At the PBEsol ΔSCF on r2SCAN+rVV10 geometries level, a surface Mo atom (bonded to 10 Mo, and to C of the adsorbate; 0.1 Å above the adsorbate-free surface's top heavy atom) beside intact adsorbed COS on adsorbate-free Mo (110) facet (coverage 0.89 per nm²) (remark: its lab check passed, but had no case like this; partly dissociated, with a bond stretched by over 18%; at best metastable, as a reacted form is lower) shows an EB(Mo 3d5/2) (EF = 0, calibrated to one experimental line) of 227.72 eV and a ΔEB(Mo 3d5/2) relative to the substrate line of -0.18 eV.